r2SCAN molecular dynamics run on pristine Mo(110) after an uptake of 4.8 N atoms nm⁻², recoil ejection of MoN from the surface, kick along the outward normal to the group MoN as a whole with ligands that it shared with its neighbours, which has 10 Mo-Mo, 1 Mo-N and 2 N-Mo bonds to the surface and whose Mo lies 0.94 Å below the highest atom, 0.84 nm² cell at 0 K, one trajectory after a recoil of 10.92 eV, the departing fragment being the kicked atoms with any ligands that hung on them, less any that have broken away finished: greatest force pulling the departing fragment back = 5.42 eV/Å, rise of the departing fragment at the greatest force = 0.65 Å
PBEsol run on superlattice of alternating (111) layers of perovskite CaTiO3 and CaZrO3, 1 and 1 cation planes in turn, stress-free, space group P21/c, pseudocubic axes a ≤ b ≤ c (remark: the same calculation in PBEsol on the r2SCAN+rVV10 structure missed its lab check) finished: optical permittivity along a = 5.34, optical permittivity along b = 5.39, optical permittivity along c = 5.39
rev-vdW-DF2 run on reaction IrCp(CO)2* → Ir(cyclo[CCHCHCHCH])(CO)2* + H* on Ir(111) precovered with 5.6 CO per nm², 1.61 nm² cell (remark: this method missed its lab check on clean surfaces' barriers; an adsorbate's ring lies on the surface, and has nearly left its metal) finished: activation barrier from the adsorbed reactant = 0.64 eV
r²SCAN run on amorphous InGaO_x (In/Ga = 2/1), O atom (bonded to 3 In; 3.78 Å from the defect) at interstitial H (charge +1; as a hydroxyl; nearest metals In at 2.5 Å, In at 2.5 Å, In at 2.6 Å, In at 2.9 Å and Ga at 3.0 Å) (remark: such values missed their lab check; a learned potential made the glass) finished: quadrupole coupling C_Q of ¹⁷O = 4.77 MHz, field-gradient asymmetry η = 0.72
r²SCAN run on BN [F-43m], Ti on B's site, in its lowest form at each charge (remark: not checked against measurements) finished: isotropic principal value of the elastic dipole (positive if it expands the crystal) (charge +1, Fermi level at the valence band top) = 27.9 eV
PBEsol ΔSCF on r2SCAN+rVV10 geometries run on uncovered (110) face of tantalum, N atom (bonded to 5 Ta of the surface) of adsorbed atomic N, coverage 0.81 per nm² finished: core-level N 1s binding energy (from the Fermi level, calibrated to one measured line) = 397.41 eV
PBEsol on r2SCAN geometries run on initially bare α-Al2O3(0001), then modified (O replaced by 2 Cl: 2.9 per nm²), recoil ejection of AlCl from the surface, kick along the outward normal to the group fragment of 1 Al and 1 Cl as a whole, which has 2 Al-O and 2 Al-Cl bonds to the surface and whose Al lies 1.64 Å below the highest atom, 1.37 nm² cell at 0 K (remark: not checked against measurements) finished: frozen-atom removal energy (to take neutral fragment of 1 Al and 1 Cl far away with every atom frozen) = 9.65 eV
HSE06 run on SiO2-covered GaN(1-100), Si atom (bonded to 3 O at 1.62 to 1.65 Å and 1 Si at 2.41 Å; 1.3 Å from the defect's centre; 3.6 Å into the amorphous SiO2 from the interface) at an O vacancy (charge 0; 4.3 Å into the amorphous SiO2 from the interface) in a stack (remark: one small model of the interface) finished: intrinsic-atomic-orbital (IAO) charge of Si (ground state) = 1.41 e